Task: estimate the DFT-HSE06 result for Li4BaAs2 [R-3m].
Answer: lattice parameter a 4.460 Å, lattice parameter c 24.99 Å, mass density 3.644 g cm⁻³, avg. NN distance rNN 2.716 Å and minimum nearest-neighbour distance 2.590 Å

Task: estimate the DFT-HSE06 result for the (10-11) surface of CdCo2F6 [#162] (slab thickness = 13.2 Å).
Answer: valence band maximum below the vacuum level 7.54 eV